Computed values

Si–O bond cleavage in Si(OH)3-OSi(OH)F2 (a cluster model of SiO2) by HF together with H3O⁺ in aqueous solution (3 further explicit waters, etchant at 1 mol/L, its parts already together, associative path) was studied in ωB97M-V/C-PCM//B3LYP-D4 (remark: this method missed its lab check), where its Gibbs energy of the reactant complex relative to the separated reactants (25 °C) equals 38.2 kJ/mol, its Gibbs energy of the first transition state relative to the separated reactants (Si-F forms and 2 H transfers, 25 °C) equals 70.0 kJ/mol, its Gibbs energy of the first intermediate relative to the separated reactants (adduct, 25 °C) equals 15.8 kJ/mol, its Gibbs energy of the second intermediate relative to the separated reactants (adduct, 25 °C) equals 32.4 kJ/mol, its Gibbs energy of the third transition state relative to the separated reactants (Si-O breaks and H transfer, 25 °C) equals 32.4 kJ/mol and its Gibbs energy of the product complex relative to the separated reactants (25 °C) equals 7.0 kJ/mol.
Within HSE06 on r2SCAN geometries, an O atom (neighbours Zn at 1.86 Å (which has 4 O), In at 2.17 Å (6 O), Ga at 2.21 Å (5 O), In at 2.21 Å (5 O); 2.59 Å from the defect) at an O vacancy (charge +1; the missing O was bonded to 2 In and 2 Zn; nearest metals In at 1.8 Å, In at 2.1 Å, Zn at 2.2 Å, Zn at 2.3 Å and Ga at 3.4 Å) in low-density non-crystalline InGaZnO4 (mass density 5.24 g/cm³) (remark: not checked against measurements; a learned potential made the glass; this form is never the stable one in HSE06) is found to have an isotropic ¹⁷O hyperfine coupling of -36.4 MHz, a principal ¹⁷O hyperfine value (smallest in size) of -27.7 MHz, a principal ¹⁷O hyperfine value (middle in size) of -28.4 MHz and a principal ¹⁷O hyperfine value (largest in size) of -53.0 MHz.
Within transition-state theory on rev-vdW-DF2//r2SCAN+rVV10, (1-ethyl-1,4-cyclohexadiene)(ethylbenzene)ruthenium adsorbed on a full inhibitor layer of trimethoxy(propyl)silane (bound by Si(nPr)(OMe)3 → SiC6H15O3* + ½ H2; 1.9 per nm²), less one molecule per cell, on Ru(0001) (clean surface) (1.57 nm² cell) (remark: not checked against measurements; with estimated vibrations) is found to have a Arrhenius activation energy of molecular desorption (250 °C) of 1.44 eV, a log10 of the rate constant of molecular desorption in s⁻¹ (150 °C) of 1.4, a log10 of the rate constant of molecular desorption in s⁻¹ (250 °C) of 4.7 and a log10 of the rate constant of molecular desorption in s⁻¹ (350 °C) of 6.9.
Interstitial In diffusion in rock-salt magnesium oxide (path: the lowest for long-range travel, charge +1) was studied in DFT-HSE06 (remark: not checked against measurements), where its migration barrier equals 1.17 eV.
Within PBEsol ΔSCF on r2SCAN+rVV10 geometries, a C atom (bonded to 2 F and C, and to Cu of the surface; one of 2 alike) of intact adsorbed C2F4 on bare Cu(111) slab (coverage 1.14 per nm²) (remark: not checked against measurements) is found to have a core-level C 1s binding-energy shift (relative to C bonded to 2 F and C in gaseous C2F4, after adding the adsorbate-free surface's work function) of -4.40 eV.
Within ωB97M-V without VV10//ωB97X-D3(BJ), gaseous Ta(OMe)4 (name: tetramethoxotantalum) (remark: not checked against measurements) is found to have a mean static electronic polarizability of 17.8 Å³.
the unimolecular gas-phase decomposition of W(C6H6) to W + C6H6 was studied in PBE0-D3(BJ)//ωB97X-D3(BJ) (remark: not checked against measurements; a ground state's spin is unsure), where its bond dissociation energy at 0 K equals 1.94 eV.
the isolated neutral Zr–Cs diatomic system (lowest electronic state found, classical scattering by the repulsive part of the potential, by centre-of-mass energy) was studied in scalar-relativistic ωB97M-V (remark: not checked against measurements), where its momentum-transfer cross section (at 100 eV) equals 5.96 Å², its momentum-transfer cross section (at 300 eV) equals 3.65 Å², its momentum-transfer cross section (at 1000 eV) equals 1.94 Å² and its momentum-transfer cross section (at 3000 eV) equals 1.04 Å².
Al(N(CH3)2)2Br adsorbed on the Al-terminated Al3Ti(110) surface was studied in optB88-vdW//rev-vdW-DF2 (remark: the same calculation in rev-vdW-DF2 missed its lab check), where its adsorption energy (negative if bound) equals -2.88 eV and its formation energy (against Al(s), HBr(g), CH4(g), NH3(g) and H2(g)) equals -1.01 eV.
W(CO)6 bound to hydroxylated monoclinic HfO2(-111), areal OH densities: terminal 2.3/nm², bridging 2.3/nm² (coverage 0.76 per nm², intact) was studied in r2SCAN+rVV10 (remark: a bond of the surface opens), where its shortest bond from adsorbate O to surface Hf equals 2.22 Å, its shortest bond from adsorbate C to surface O equals 1.32 Å, its shortest hydrogen bond (O-H···O, from the surface's H to the acceptor) equals 2.07 Å, its largest change in W-C bond length on adsorption equals 0.163 Å and its largest change in C-O bond length on adsorption equals 0.137 Å.
Within HSE06-D3//r2SCAN+rVV10, AlMe2Cl adsorbed on GaN(10-10), with one NH2 on each top Ga and one H on each top N (coverage 1.01 per nm², intact) (remark: not checked against measurements) is found to have an adsorption energy (against half a free [AlMe2Cl]2 molecule) of -1.37 eV.
Within rev-vdW-DF2, Al(CH3)3Cl* + MoO2Cl* → Al(CH3)2Cl* + MoO2(CH3)Cl* on Mo(110) (remark: this method puts whole depositions too far uphill; a pose with a barely broken bond is lower) is found to have a reaction energy (each species adsorbed separately) of -0.90 eV.